DFT results

Tl2Ba2Cu3F12 [Pn-3] by HSE06 => theoretical least direct gap 4.22 eV
monoclinic C₂Nb₂O₉ [C2/m, no. 12] by HSEsol => magnetic moment 0.00 μB/atom
monoclinic Cu₅F₂LiNa₄O₆ [P2₁/m, no. 11] by r2SCAN+U => volume 11.3 Å³/atom
Ba2YO3F [P4/nmm] by r2SCAN => electronic permittivity by r2SCAN 3.47